First-principles data

Calculations on Ag6 Ba2 Pb1 Sn1 [No. 38] with r2SCAN+SOC (remark: doubtful: it includes the strain energy of another functional's geometry) yield a ΔE_mix vs. I4mm BaAg3Sn and I4mm BaAg3Pb of -1.165 meV atom⁻¹.